Simulation summary

formula & symmetry & system & method & remark & calculated E_g [eV] \\
\hline
HgPb4Pd & I422 & uniaxial strain ∥ [001]: +1% & AM05 & - & 0.00 \\
Sb2SiZn & R3m & - & LAK & - & 0.00 \\
Br6PbRb2Sr & P21/c & uniaxial strain ∥ [100]: -2.4% & PBE0@PBE & - & 4.02 \\
CdS3SeZn3 & R3m & uniaxial strain ∥ [0001]: -1.5% & GW (G0W0@PBE) & - & 2.38 \\
Al2MoTi & Pmmm & - & DFT-LDA & - & 0.00 \\
BiMnS3 & C2/m & - & r2SCAN meta-GGA & - & 0.55 \\
N3Sc2Y & P-3m1 & - & HSE06 hybrid DFT & doubtful: the step to a band edge, which was taken from another method's bands, may not hold here & 0.91 \\
ordered Ge0.4Si0.6 & R3m & biaxial ε_∥ = -1.2%, (0001) plane & GGA-PBE & - & 0.29 \\
AsBGaN & P-6m2 & uniaxial strain ∥ [11-20]: +1% & HSE06@PBE & - & 1.03 \\
Al2HfO6Sn & P4/mmm & - & r2SCAN meta-GGA & - & 1.88 \\
Al4Nb3Ru8Ti & R-3m & +2.4% biaxial strain parallel to (0001), zero out-of-plane strain & GGA-PBEsol & - & 0.00 \\
ordered WSe0.25S1.75 & Cm & biaxial ε_∥ = -1.6%, (100) plane & GFN1-xTB (tight binding) & - & 1.74 \\